Simulation summary

Compound & Space group & Method & Result \\
\hline
Mn5MoNb4 & #123 & r2SCAN & states at the Fermi level per eV per atom of its element (Nb 4d) 0.37; states at the Fermi level per eV per atom of its element (Mo 4d) 0.93; states at the Fermi level per eV per atom of its element (Mn 3d) 0.45 \\
GaCu3La3 & #63 & r2SCAN & bulk modulus 61 GPa \\
C9H24Cl2N2O & #2 & r²SCAN+rVV10 & gap slope with pressure 233 meV/GPa; theoretical gap slope with log volume -3.00 eV; theoretical least direct gap slope with log volume -3.05 eV; hydrostatic bulk modulus 12.8 GPa \\
BiAg6F12 & #2 & r2SCAN & elastic constant (C44) 8.4 GPa; elastic constant (C55) 9.0 GPa; elastic constant (C66) 13.3 GPa; elastic constant (C14) -2.6 GPa; elastic constant (C15) 3.9 GPa; elastic constant (C16) 2.0 GPa \\
ScHf3Mo8 & R3m & r2SCAN & interband ε2 (0.5 eV) 43; interband ε2 (0.75 eV) 38; interband ε2 (1 eV) 46; interband ε2 (1.25 eV) 44; interband ε2 (1.5 eV) 45; interband ε2 (2 eV) 39 \\
PaF4 & P-421c & r²SCAN shifted to the HSE06 gap & onset of direct absorption at 1 per μm 3.07 eV; theoretical onset above band gap 0.18 eV; onset of direct absorption at 10 per μm 3.30 eV; direct absorption at 589 nm 0.00 per μm; efficiency of an ideal solar cell 0.5 μm thick by direct absorption 3.2 % \\
CrLiRb2I6 & #12 & r²SCAN+U+rVV10 & electron mass (along b) 1.4 m_e; electron mass (at 12° from [10−1]) 24 m_e; electron mass (at 24° from [101]) 42 m_e \\
La4RuGa & C2/c & r2SCAN & formation energy -0.4 eV per atom \\
ZnSb4N6H18S7 & #2 & r²SCAN+rVV10 & electron mass within layers 0.55 m_e; electron density of states mass 1.3 m_e; effective density of conduction states at 300 K 3.6e+19 per cm³; distance to the next conduction band 0.10 eV; hole mass 6.0 m_e; hole mass within layers 4.8 m_e \\
C16H15NO3S2 & #2 & r²SCAN+rVV10 & electron density of states mass 6.8 m_e; effective density of conduction states at 300 K 4.4e+20 per cm³; distance to the next conduction band 0.09 eV; hole mass 7.9 m_e; hole density of states mass 10 m_e; effective density of valence states at 300 K 8.3e+20 per cm³ \\
ZnPtRh2 & #8 & r2SCAN & unscreened plasma energy of free electrons 5.28 eV; least unscreened plasma energy over polarisations 3.57 eV; plasmonic quality −ε1/ε2 at 633 nm 0.47; sunlight absorbed by an opaque piece 28 %; daylight through a 10 nm film 16 %; width of hyperbolic range 0.00 eV \\
Ru2Tm5O12 & #12 & r2SCAN & distance to the next valence band of its spin 0.00 eV \\
InPd2Sb & #187 & r2SCAN & field gradient Vzz (Pd) -7.44 ×10²¹ V/m²; field gradient's asymmetry (Pd) 0.00; quadrupole coupling size (Pd) 119 MHz; highest NQR line (Pd) 35.6 MHz; field gradient Vzz (In) 8.71 ×10²¹ V/m²; field gradient's asymmetry (In) 0.00 \\
ZnSbI & #63 & r²SCAN+rVV10 & formation energy -0.4 eV per atom \\
ZrHf2Mg & #123 & r2SCAN & theoretical band gap with spin-orbit coupling 0.00 eV \\
Mg2ScSb & #123 & r2SCAN & plasma frequency 4.14 eV; rms Fermi velocity 5.27 ×10⁵ m/s; resistivity times mean free path 16.5 ×10⁻¹⁶ Ω m²; lowest plasma frequency 3.85 eV; highest plasma frequency 4.28 eV; resistivity times mean free path along best axis 15.7 ×10⁻¹⁶ Ω m² \\